First-principles data

## an O vacancy with added SH near the interface of amorphous SiO2 on amorphous InGaZnO4, 1.3 Å into the amorphous InGaZnO4 from interface 1
HSE06 results
remark: one site in one model; a metastable level; the glass itself may hold the carrier; the passivant doesn't stay bonded at the defect; includes a wider rearrangement of the stack; an unsure charge correction; this method missed its lab check
trap energy E_T − E_V for the +4/+3 transition, with respect to the a-InGaZnO4 valence band: 0.90 eV

## defect complex of N_O and H near the interface of amorphous Al2O3 on amorphous InGaZnO4, within non-crystalline InGaZnO4, 0.2 Å from interface no. 1
r2SCAN results
remark: one site in one model; a metastable level in HSE06; the glass itself may hold the carrier; the passivant doesn't stay bonded at the defect; the same calculation in HSE06 missed its lab check
trap energy E_T − E_V for the +1/0 transition, with respect to the a-InGaZnO4 valence band: 0.34 eV